DFT results

| formula | space group | case | theory | remark | result |
|---|---|---|---|---|---|
| SnOHCl | Pmm2 | keeping the TiOHCl lattice | DFT (PBE) | - | mean nearest-neighbour distance 1.606 Å; average Sn-site bond length (6 nearest neighbors) 2.478 Å |
| Au2In | Amm2 | - | DFT (PBE) | doubtful | mean nearest-neighbour distance 2.876 Å; a-axis lattice constant 4.389 Å; lattice parameter c 16.32 Å |
| BiCuCoSn | P3m1 | keeping the AuCuCoSn lattice | DFT (PBEsol) | - | mean nearest-neighbour distance 2.473 Å; average Bi-site bond length (6 nearest neighbors) 2.606 Å |
| Ti2Mo2C3 | R3m | +2% biaxial strain in the (0001) plane, other dimensions held | DFT (PBEsol) | - | mean nearest-neighbour distance 2.133 Å; shortest Mo nearest-neighbour distance 2.157 Å; first-shell Mo bond distance (max.) 2.232 Å |
| Cd3In2SnO8 | Cm | under biaxial strain of +1.6% in the (010) plane, other dimensions fixed | DFT (PBEsol) | - | mean nearest-neighbour distance 2.128 Å; shortest Cd nearest-neighbour distance 2.151 Å; first-shell Cd bond distance (max.) 2.320 Å |
| ordered Zn2Ge0.5Si0.5O4 | I-4 | sheared by +2.4% between the [001] and [100] axes | DFT (PBEsol) | - | mean nearest-neighbour distance 1.777 Å; shortest Zn nearest-neighbour distance 1.951 Å; first-shell Zn bond distance (max.) 1.981 Å |
| ordered SnS0.5Se0.5 | R-3m | keeping the Cd2SSe lattice | DFT (PBE) | - | mean nearest-neighbour distance 2.790 Å; average Sn-site bond length (6 nearest neighbors) 2.812 Å |
| SrSe | Fm-3m | keeping the CaSe lattice | r2SCAN meta-GGA | - | mean nearest-neighbour distance 2.971 Å; average Sr-site bond length (6 nearest neighbors) 2.971 Å |